Simulation summary

Q: What does DFT (LDA) give for polar orthorhombic (Pca21) Hf₀.₅Zr₀.₅O₂ with Ca on 6.25% of the cation sites and compensating vacancies on 3.12% of the O sites (0% biaxial strain relative to the polar phase's (111) plane, lowest-energy orientation for this phase, one Hf₁₅Zr₁₅Ca₂O₆₂ SQS cell) (remark: not checked against measurements)?
A: The ΔE relative to the polar Pca2_1 film is 0.0 meV per formula unit.

Q: What does optB88-vdW//rev-vdW-DF2 give for the reaction AlH3(N(CH3)3)* → AlH3* + N(CH3)3* on Al-terminated RuAl(100) precovered with 2.5 acac per nm² (1.61 nm² cell, acac: acetylacetonate) (remark: the same calculation in rev-vdW-DF2 missed its lab check on clean surfaces' barriers; the barrier may be too high, as the path starts above the reactants' lowest state; the clean surface's cell may differ in width)?
A: The coverage-induced shift of the transition-state energy from its clean-surface value, both relative to the gas phase is 0.44 eV.

Task: estimate the DFT-r2SCAN result for a Si vacancy near the interface of nitrided SiO2 on Si(110) (2.7 Å into the Si from interface 1, at a site bonded to 4 Si) (remark: one site in one model; one charge is only metastable; a nearby site is lower; a lower state of another sort isn't counted; the same calculation in HSE06 missed its lab check).
Answer: ε(-1/-2) − E_VBM, Si 0.92 eV

Q: What does rev-vdW-DF2//r²SCAN+rVV10 give for the reaction HfCl* + 3 F* → Hf vacancy + HfF3Cl(g) at a top Hf atom (originally bonded to 6 F) on HfF4(-111) (1.78 nm² cell) (remark: not checked against measurements)?
A: The energy cost of releasing the etch product from the surface into the gas phase is 2.31 eV.

Q: What does DFT-r2SCAN give for the 12 O atoms (those within 4 Å of the defect) at an O vacancy holding one H (charge +1; as H on metal; the missing O was bonded to 2 Ga and 1 Zn; nearest metals Ga at 1.6 Å, Zn at 2.3 Å, Ga at 2.8 Å, Ga at 2.8 Å and Ga at 3.2 Å) in amorphous GaZnO_x (Ga/Zn = 5/1) (remark: not checked against measurements; a learned potential made the glass; without the cell's charged background, about 0.2 eV higher per unit of positive charge)?
A: The average initial-state O 1s core-level binding energy shift relative to the same atoms in the defect-free structure is 0.14 eV.

Task: estimate the HISS result for a near-interface In vacancy at HfO₂ on In-terminated InAs(001) (6.7 Å into the InAs from interface 2, the lower cation-terminated (001) face of InAs against HfO2, at a site bonded to 4 As, Fermi level at the VBM of InAs, against tetragonal In) (remark: one site in one model; the defect moves or rebonds away from this site; a hybrid's energy for a metal is a doubtful reference; not checked against measurements).
Answer: defect formation energy in charge state +3 2.32 eV, defect formation energy in charge state +2 3.04 eV, defect formation energy in charge state +1 3.00 eV and defect formation energy in charge state 0 4.04 eV

Q: What does B3LYP-D4/C-PCM with no outer waters give for aqueous [Fe(C2H3O2)3(H2O)3] (octahedral, sextet, ligand bound by 3 carboxyl O; ligand, in any protonation state: acetate)?
A: The shortest iron–carboxyl oxygen bond length is 1.972 angstrom, the d_max(Fe–O_carboxyl) is 1.993 angstrom, the shortest Fe–OH2 bond length is 2.092 angstrom and the length of the longest iron–water bond is 2.122 angstrom.

Q: What does DFT-HSE06 give for interstitial H in amorphous In-Zn-O with an In/Zn atomic ratio of 1/5 (simulation cell of 150 atoms, sample ID 4, Fermi level at the conduction band bottom, energies vs. ½H₂) (remark: a learned potential made the glass; the activation energy is too high, to judge by measurements)?
A: The sum of the lowest formation energy and the long-range migration barrier, charge +1 is -0.05 eV.

Q: What does DFT-r2SCAN give for Fe at the Cu(111)/TaN(0001) coincidence interface with Ta-terminated WC-type TaN (solute coverage 1 atom per 0.66 nm², 4:3 coincidence cell, 30° rotation, TaN strained -0.6% and -0.6%) (remark: not checked against measurements; an idealized interface, with no sites tried inside the TaN)?
A: The E_seg,min (from a bulk Cu substitutional site, negative if bound) is -0.44 eV.

Q: What does DFT-HSE06 give for the P-Be pair (PC–BeSi) in 4H-silicon carbide [P6₃mc] (4H polytype, charge 0, spin 1/2, on the hexagonal site of Si and the quasi-cubic site of C, about C1 symmetry, nucleus: C with 1 Be at 1.81 Å and 3 Si at 1.85 to 1.86 Å, 3.0 Å from the atom with the most spin)?
A: The A_iso(¹³C) is 6.61 MHz, the anisotropic ¹³C HFC A_aniso (A∥ = A_iso + 2A_aniso) is 6.18 MHz, the spin density integrated over the atom's Voronoi cell is 0.057 electrons, the s contribution to the site's PAW-sphere spin magnetisation is 0.002 electrons and the PAW-sphere p spin population of the atom is 0.033 electrons.

Task: estimate the HSE06 + one-dimensional multiphonon theory result for W on Hf's site next to interstitial H in monoclinic HfO2 [P21/c] (net spin 2 μB at charge +1 and 1 μB at charge 0, in a metastable form at charge +1) (remark: a lower electronic state was found; the carrier changes its orbital on the way; one vibration describes it poorly; the host also self-traps holes; such values missed their lab check badly, and real capture can be far faster).
Answer: hole capture cross section by direct multiphonon emission at 300 K for the defect in charge state 0 4.1e-17 cm², hole capture cross section by direct multiphonon emission at 150 K for the defect in charge state 0 5.2e-17 cm², hole capture cross section by direct multiphonon emission at 450 K for the defect in charge state 0 4.1e-17 cm², hole trapping coefficient at 300 K via direct multiphonon emission, trap charge state 0 prior to capture 2.7e-10 cm³/s and apparent activation energy Eσ for hole capture at charge 0, from the cross-section near 300 K 0.00 eV

Q: What does DFT-PBEsol give for a monolayer of HfOCl₂ isostructural with NbOI₂ (geometry optimization started from a polar phase) (remark: not checked against measurements; it has no polar well)?
A: The energy of the valence band top measured from the vacuum level above is -6.928 eV and the conduction band minimum relative to the top vacuum level is -4.523 eV.

Q: What does RPBE//r²SCAN+rVV10 give for the reaction Y(CH3COO)3* + 3 H* (on O) → Y vacancy holding 3 H + Y(CH3COO)3(g) at a top Y atom (originally bonded to 5 O) on bare bixbyite Y2O3(111) (1.94 nm² cell) (remark: not checked against measurements; a state may be metastable)?
A: The energy cost of releasing the etch product from the surface into the gas phase is 3.16 eV.

Task: estimate the transition-state theory on PBEsol with r²SCAN+rVV10's prefactor result for an isolated Bi adatom on Mo(211) (remark: the same calculation in r2SCAN+rVV10 missed its lab check on barriers; the prefactor is assumed, and may be tenfold off).
Answer: adatom-surface atom exchange rate per path at 25 °C 1.4e-17 s⁻¹, adatom-surface atom exchange rate per path at 100 °C 8.9e-12 s⁻¹, adatom-surface atom exchange rate per path at 250 °C 3.8e-05 s⁻¹ and adatom-surface atom exchange rate per path at 400 °C 0.18 s⁻¹

Q: What does HSE06 on r²SCAN geometries give for an O atom (bonded to 1 In and 2 Ga; to 1 In, 2 Ga and 1 Zn without the defect; 3.44 Å from the defect) at interstitial H (charge +1; as a hydroxyl; nearest metals Ga at 2.2 Å, Zn at 2.4 Å, Ga at 2.7 Å, In at 2.8 Å and In at 2.9 Å) in a-In–Ga–Zn–O with cation ratio In:Ga:Zn = 1:4:1 (remark: such values missed their lab check; a learned potential made the glass)?
A: The ¹⁷O quadrupole coupling C_Q (eQV_zz/h) is 5.52 MHz.

Q: What does a mean-field microkinetic model on optB88-vdW//rev-vdW-DF2 (worse than guessing on published processes) give for the thermal ALD cycle Ru(Me-amd)2(CO)₂ / purge / H₂O / purge for Ru on Ru(101̄1) (doses: 10 Pa for 2 s then 100 Pa for 10 s, with 5 s purges, Me-amd: N,N'-dimethylacetamidinate) (remark: this model missed its lab check; the precursor already loosens a ligand as it lands; the model has no sink for the precursor's carbon, so any that stays limits growth; no sign that the precursor is stable)?
A: The upper bound of the ALD temperature window, 50–400 °C scan is 400 °C.

Q: What does DFT-PBEsol give for the band of the rock of CH2 bonded to C and two Rh (one mode per cell) at the reacting site before the step Et* + H* → C2H6 (earlier: C2H6 dissociates at a bond to H) on pristine Rh(111) (1.0 nm² surface cell) (remark: such values missed their lab check in r2SCAN+rVV10)?
A: The harmonic vibrational wavenumber ν̃ is 526 cm^-1.

Task: estimate the rev-vdW-DF2 result for a 4-atom W cluster on hydroxylated α-Al₂O₃(0001), with 15.3 bridging OH per nm² (lowest total energy among the structures sampled, no cluster-surface reaction) (remark: the same calculation in r2SCAN+rVV10 missed its lab check; may include a change of the surface itself; the intact adatom is only metastable; rests on an intact structure that is metastable against reacting with the surface).
Answer: energy gain per atom on clustering of isolated adatoms (positive if clustering is favourable) 3.50 eV and detachment energy of one atom to an isolated adatom 4.88 eV

Task: estimate the RPBE on r²SCAN+rVV10 geometries result for single Co atom on freestanding 1H-MoSe₂ monolayer with two adjacent Se column vacancies (four Se atoms missing) (remark: not checked against measurements; the path didn't fully converge; assumes that the spin changes freely; leaving the opening costs more).
Answer: through-sheet diffusion barrier from where the atom lands 0.95 eV and barrier to cross the sheet from its most stable binding site 1.07 eV

Task: estimate the DFT-PBEsol result for a single Fe adatom on Cu(100) (remark: the same calculation in r2SCAN+rVV10 missed its lab check on barriers).
Answer: adatom migration barrier for hopping in the most favorable direction 0.697 eV and surface exchange barrier 0.779 eV

Task: estimate the ωB97X-D3(BJ) result for the TS of the protolysis SiH(CH₃)(NH₂)₂(g) + NH₃(g) → SiH(NH₂)₃(g) + CH₄(g) (on the S = 0 spin surface).
Answer: Si-C distance (breaking bond) 2.36 angstrom, MBO of the breaking Si–C bond 0.51, H-N distance (breaking bond) 1.20 angstrom, MBO of the breaking H–N bond 0.54, r_Si–N (forming bond) 1.87 angstrom and Mayer's bond order for the nascent silicon-nitrogen bond 0.71

Task: estimate the DFT (LDA) result for antipolar o-ZrO₂ (Pbca) with 3.12% of cation sites occupied by Ba and 6.25% by Ta (zero pressure, one Zr₂₉Ta₂BaO₆₄ SQS) (remark: not checked against measurements).
Answer: calculated band gap (counting any defect levels) 3.2 eV

Q: What does ωB97X-D3(BJ) give for the pre-reactive complex for gas-phase ligand exchange between CuCl and GeH₄ to form CuH and GeH₃Cl (spin multiplicity 1)?
A: The r_Ge–Cl (bond formed during the reaction) is 4.47 angstrom and the Mayer bond order (MBO) of the Ge–Cl bond created during the reaction is 0.03.

Q: What does HSE06 on r²SCAN geometries give for an O atom (bonded to 1 Ga and 3 Zn; 3.38 Å from the defect) at an O vacancy (charge 0; the missing O was bonded to 4 Zn; nearest metals Zn at 1.4 Å, Zn at 1.4 Å, Zn at 1.7 Å, Zn at 3.1 Å and Zn at 3.4 Å) in amorphous Ga-Zn oxide (Ga:Zn = 1:2) (remark: such values missed their lab check; a learned potential made the glass; the sign means little, as η is near 1)?
A: The ¹⁷O quadrupole coupling C_Q (eQV_zz/h) is -2.02 MHz.